PBEsol gives the radium bismuth oxide Ra3Bi4O12 in P4/mmm a magnetic moment of 0.00 μB/atom.
r2SCAN gives intermetallic PaPtGa in F-43m a magnetic moment of 0.00 μB/atom.
r2SCAN predicts that the scandium aluminum germanide Sc3Al8Ge in C2/m has a magnetic moment of 0.00 μB/atom.
r2SCAN predicts that Ba3Ti3O6(BO3)2 in P-62m has a magnetic moment of 0.00 μB/atom.